First-principles data

Q: What does DFT-HSE06 give for AlCuGa₄Te₈ (space group P4̄2m)?
A: The calculated energy band gap is 1.0 eV.